Calculated properties

Calculations on tetragonal Mg3Ga12Al [P4/mmm] with r²SCAN yield a Vzz at the Al nucleus of -0.01 ×10²¹ V/m².